Computed values

r2SCAN ΔSCF on HSE06 geometries gives a Si atom (bonded to 3 O at 1.61 to 1.66 Å and 1 Si at 2.50 Å; 1.2 Å from the defect's centre; 2.5 Å into the amorphous SiO2 from the Si0.5Ge0.5/SiO2 interface at the channel's upper face) at an O vacancy (charge 0; 2.3 Å into the amorphous SiO2 from the Si0.5Ge0.5/SiO2 interface at the channel's upper face) in a stack of HfO<sub>2</sub>/SiO<sub>2</sub> dielectric stack on the (001) surface of Si<sub>0.5</sub>Ge<sub>0.5</sub> constrained in plane to the Si lattice constant (remark: atoms' shifts narrowly missed their lab check; one small model of the interface; the alloy is an ordered stand-in; the frozen core made Si's shifts 12% too large in test molecules; includes this model's interface dipole) a core-level Si 2p binding-energy shift (relative to the mean line inside the Si0.5Ge0.5 without the defect) of 2.98 eV.

PBEsol + Landauer transport predicts that Zn at the Σ19 (331)[1-10] symmetric tilt CSL boundary in fcc Cu (on Cu sites, solute coverage 3.59 atoms/nm²) (remark: the same calculation in r2SCAN missed its lab check on pure metals' clean boundaries; may not be converged) has a specific resistance added to the clean boundary's of 0.018 fΩ m², a specific resistance of 0.270 fΩ m², a mean electron reflection probability of 23.8 % and a Landauer conductance per area of 0.8821 ×10¹⁵ S/m².

r2SCAN gives a Ga atom (bonded to 4 O; 3.73 Å from the defect) at an O vacancy holding two H (charge 0; as two H on metals; the missing O was bonded to 2 In and 2 Ga; nearest metals Ga at 1.8 Å, In at 2.3 Å, Ga at 2.5 Å, In at 2.6 Å and Ga at 3.5 Å) in amorphous indium-gallium oxide (3:1 In:Ga) (remark: such values missed their lab check; a learned potential made the glass) a quadrupole coupling C_Q of ⁷¹Ga of -10.9 MHz and a field-gradient asymmetry η of 0.47.

r2SCAN predicts that (100) cleavage through a layer of substitutional Mn on Ti sites in cubic titanium nitride (Fm-3m) (Mn coverage 2.79 nm⁻², i.e. 1 per 4 surface primitive cells, neutral supercell, cut at a 2.12 Å interplanar spacing, both faces Ti/N-terminated, pre-cleavage state with Mn embedded in the bulk) has a Bader charge of Mn of 1.35 e, a shortest Mn-N distance of 2.147 Å, a magnetic moment of Mn of 3.91 μB and an expansion normal to the sheet of 0.05 Å.